First-principles data

According to LAK on r2SCAN geometries, an O atom (neighbours Ga at 1.81 Å (which has 4 O), In at 2.07 Å (5 O), In at 2.11 Å (5 O); 3.23 Å from the defect) at an O vacancy (charge +1; the missing O was bonded to 2 In and 1 Ga; nearest metals In at 1.9 Å, In at 2.0 Å, Ga at 2.6 Å, Ga at 2.7 Å and In at 3.5 Å) in amorphous InGaZnO4 (remark: a learned potential made the glass) has a net s spin on the atom (in its PAW sphere) of 0.004 electrons and a net p spin on the atom (in its PAW sphere) of 0.056 electrons.